First-principles data

- ordered Mg0.25Cd0.75Se (P-43m, #215), In on the Cd site: HSE06 (+/0) level relative to the valence band maximum 2.01 eV, (+/0) level's depth below the conduction band minimum 0.03 eV
- Sr2Cr0.5Al0.5TaO6 (Fm-3m, #225), random alloy: r²SCAN+U (remark: The cell didn't keep the structure that is given, since the atoms of one kind of site moved 0.14 Å together, so its values are those of a distorted form) ΔH_mix 0.8 meV/atom, interaction parameter of mixing Ω_mix 0.031 eV per shared site, net spin moment ms 0.00 μB per atom, ρ 6.78 g/cm3, volume expansion relative to Vegard's rule -0.1 %
- LaVO4 (P2_1/c, #14), Cl on the O site, Wyck. 4e, frac. coords [0.34, 0.61, 0.02]: r²SCAN with HSE06 band edges (+/0) level relative to the valence band maximum 3.38 eV, (+/0) level's depth below the conduction band minimum 1.77 eV
- cubic CsGeBr3, (111) surface, half a layer of Ge termination above CsBr3, from the bulk band edges: r²SCAN+rVV10 ionization potential (IP) 4.04 eV
- ordered ferroelectric Hf0.5Zr0.5O2, interstitial Ag (Ag_i) diffusion, q=+1: HSE06 (remark: this method missed its lab check) migration barrier along [1 0 0] 1.22 eV
- AgMg2GaTe4 (I-42m, #121), vacant Te site: r²SCAN+rVV10 with HSE06 band edges (2+/0) level relative to the valence band maximum 0.70 eV, (2+/0) level's depth below the conduction band minimum 1.48 eV
- ordered SrSn0.5Ge0.5 (P2_1/m, #11), (001) surface, Sr termination above Sn: r2SCAN mean in-plane tensile surface stress 0.6 N/m
- n = 2 Ruddlesden–Popper Sr3Ti2O7, Ti antisite on the Sr site, Wyck. 4e, frac. coords [0, 0, 0.18]: DD-RSH-CAM (remark: further charges may be stable) photoluminescence linewidth at 300 K for recombination of a valence-band hole with the defect in charge state +1 0.81 eV
- GaSe2 (P1, #1), O on the Se site, site 1a: 0.84 0.42 0.97: r²SCAN+rVV10 with HSE06 band edges photoluminescence linewidth at 300 K for recombination of a valence-band hole with the defect in charge state -1 0.34 eV
- In2GeSe (I-42d), (101) surface, ending in half a plane of In over Ge, from the bulk band edges: r²SCAN+rVV10 EA 4.55 eV
- wurtzite AlN (P63mc), Mg on Al's site: PBE0 (0/-) level relative to the valence band maximum 1.04 eV [measured: AlN (wurtzite, P63mc): defect level above the valence band = 510 meV (for Mg, acceptor activation energy)]
- bixbyite In2O3 (Ia-3), Mg on In's site next to Si on In's site: PBE0 complex binding energy for Mg_In^0 + Si_In^+ ⇌ (Mg_In–Si_In)^+ (positive means attraction) 0.69 eV, complex binding energy for Mg_In^- + Si_In^+ ⇌ (Mg_In–Si_In)^0 (positive means attraction) 0.46 eV
- MgHg2S3 (Cmc2_1, #36), S antisite on the Hg site: r²SCAN+rVV10 with HSE06 band edges (remark: further charges may be stable) ZPL position for electron capture by a center of charge +1 1.07 eV, Franck–Condon shift for electron capture at charge +1 0.69 eV, ⟨ħω⟩ (e⁻ capture, initial q = +1) 22 meV, lower bound on the electron–phonon coupling strength (Huang–Rhys S) for electron capture at defect charge +1 31.8, classical barrier height Eb for radiationless electron capture at defect charge +1 0.05 eV
- Cs2KCoF6 (Immm, #71), (110) surface, F termination above 2 Cs and, on the other side, KCoF4 termination above F: r²SCAN+U avg. surface energy γs 0.38 J m⁻², height of occupied surface states above the valence-band maximum (VBM) 0.60 eV, directionally averaged mean tensile surface stress f 0.4 N/m
- stannite Ag2CdSnS4, self-trapped hole: r²SCAN+rVV10 (remark: no self-trapped carrier was found) energy gain upon self-trapping 0.00 eV
- CuAlTe2 (I-42d), interstitial Cu: HSE06 (+/0) level relative to the valence band maximum 1.47 eV, (+/0) level's depth below the conduction band minimum 0.79 eV, (0/-) level relative to the valence band maximum 1.53 eV, (0/-) level's depth below the conduction band minimum 0.73 eV
- Ba4InNbO8 (Cmmm, #65), (010) surface, O termination above Ba2O, from the bulk band edges: r2SCAN ionization potential (IP) 3.92 eV
- BiIn3Te6 (P2_1/m, #11), vacant In site, lattice site 2e (0.46, 0.25, 0.66), growth environment where the defect forms most readily: r²SCAN+rVV10 with HSE06 band edges (remark: further charges may be stable) defect formation energy at the valence band maximum (q = -3) 0.35 eV
- RhSn (P213), (111) surface, ending in half a plane of Sn over Rh: r2SCAN work function 4.44 eV
- monoclinic GaTe (C2/m, #12), O on the Te site, 4i site at (0.34, 0, 0.32), under the growth conditions most favorable for the defect: r²SCAN+rVV10 with HSE06 band edges defect formation energy E^f for a mid-gap Fermi level 1.29 eV
- rhombohedral Bi, dilute Mn solute: r²SCAN+rVV10 (remark: it replaces Bi) solution energy relative to the elemental solute 1.10 eV, heat of solution ΔH_sol at the solubility limit 1.20 eV, solute relaxation volume -20.8 Å³ per solute atom, magnetic moment of the solute atom 4.4 μ_B
- B4 MgSe, neutral vacant Mg site, magnesium-rich environment: r²SCAN+rVV10 ΔM_tot 0.0 μ_B
- Sr2ZnS3 (Pnma, #62), S self-interstitial: HSE06 (remark: further charges may be stable) (2+/0) level relative to the valence band maximum 0.32 eV, (2+/0) level's depth below the conduction band minimum 3.06 eV, (0/2-) level relative to the valence band maximum 2.88 eV, (0/2-) level's depth below the conduction band minimum 0.50 eV
- MgZnSe2 (P-4m2), Zn on Se's site: r²SCAN+rVV10 with HSE06 band edges (remark: further charges may be stable) (0/-) level relative to the valence band maximum 2.75 eV, (0/-) level's depth below the conduction band minimum 0.19 eV
- marcasite-type CuSe2, (100) surface, Se termination above Cu: r2SCAN Se surface-atom displacement along the outward normal, referenced to the slab center -0.01 Å
- AgInS2 (R-3m, #166), S antisite on the In site, optimal growth conditions for forming the defect: r²SCAN with HSE06 band edges (remark: further charges may be stable) defect formation energy at the valence band maximum (q = +1) 0.75 eV
- Li9Al4Sn5 (P-3m1, #164), (0001) surface, half a layer of Li termination above Li and Sn and, on the other side, half a layer of Li termination above Sn: r2SCAN directionally averaged mean tensile surface stress f 1.2 N/m
- 6H-perovskite Ba3CaSb2O9, (100) surface, half a layer of O termination above half a layer of O and O: r2SCAN height of occupied surface states above the valence-band maximum (VBM) 0.54 eV, depth of empty surface states below the conduction band minimum 0.45 eV, mean in-plane tensile surface stress -0.6 N/m
- Tm2Al3Si2 (C2/m), (001) surface, ending in half a plane of Al over Al and Tm: r2SCAN work function 4.39 eV
- Cd4ZnS5 (R3m), neutral S vacancy, site 3a at 0 0 0.84, S-rich: r2SCAN defect formation energy 2.78 eV
- C6H12N2O6P2Zn2 (P2_1/c, #14), (001) surface, Zn termination above O, from the bulk band edges: HSE06 EA 1.11 eV
- cubic K2TeCl6 (Fm-3m, #225), (311) surface, Cl (out of KCl3) termination above KCl2 (out of KCl3) and Te: r²SCAN+rVV10 Cl surface-atom displacement along the outward normal, referenced to the slab center -0.08 Å